r²SCANh gives Cd2Zn4S2TeSe3 (#8) (remark: doubtful: it includes the strain energy of another functional's geometry) an enthalpy of mixing ΔH_mix from the P3m1 end members CdZn2STe2 and CdZn2SSe2 of 5.764 meV/atom.